formula  space group  theory  enthalpy of formation [eV/atom]
ordered Si₁.₅Ge₀.₅C  P3m1  GGA-PBEsol  0.41